When an O atom (bonded to 2 In and 1 Zn; 3.60 Å from the defect) at an O vacancy holding two H (charge 0; as two H on metals; the missing O was bonded to 2 In and 1 Zn; nearest metals In at 2.0 Å, Zn at 2.1 Å, In at 2.1 Å, Zn at 3.6 Å and Zn at 3.6 Å) in low-density a-InGaZnO4 (ρ = 5.53 g/cm³) is calculated with DFT (r2SCAN) (remark: not checked against measurements; a learned potential made the glass; with the core hole its sign may differ), the O 1s XPS binding energy shift (initial-state approximation) referenced to the mean of all O sites in the defect-free film is -0.51 eV and the defect-induced initial-state shift in the O 1s binding energy of the same atom is 0.12 eV.